We ran r2SCAN+rVV10 with independent particles and HSE06's gap, where absorption reaches 1 per μm on monoclinic RbNi(SeH)Se [P21/m] (gap: HSE06, wavelength: 510, thickness: 500) (remark: by direct transitions alone, 0.17 eV above the indirect gap) and found that its absorption onset (α = 1 μm⁻¹) is 2.29 eV. When hexagonal Hf9Re4Al [P63/mmc] is calculated with r2SCAN, the density is 14.26 g/cm³, the atomisation energy per atom is 6.81 eV atom⁻¹ and the DOS(E_F) is 0.551 per eV per atom. When KCrV3O5 [Pm] is calculated with r2SCAN+U, the ΔE_f is -2.09 eV atom⁻¹. When orthorhombic YbNi [Pnma] is calculated with r2SCAN, the average volume per atom is 19.7 Å3/atom. When hexagonal KZnAs [P63/mmc] is calculated with HSEsol, the ΔE_f is -0.54 eV atom⁻¹. When tetragonal BaPaUO6 [P42/mmc] is calculated with r2SCAN+U, the average volume per atom is 18.0 Å3/atom. When BaUN2 [P63/mmc] is calculated with PBE, the average volume per atom is 17.9 Å3/atom. We ran HSE06 on monoclinic Sr2HfZrO6 [P21/c] and found that its calculated energy band gap is 5.55 eV. We ran r2SCAN+U on SrFeO4 [I41/amd] and found that its ΔE_f is -1.65 eV atom⁻¹. We ran r2SCAN on monoclinic BeAl2TiO6 [P21] and found that its magnetic moment is 0.00 μB per atom. We ran r2SCAN on orthorhombic Lu2CuMnO5 [Pmn21] and found that its magnetic moment is 0.00 μB per atom. When triclinic NSF [P1] is calculated with r2SCAN+D4, the density is 2.03 g/cm³. In the lab, NSF (tetragonal, P-421c) shows a density of 2.326 g/cm³ (293 K).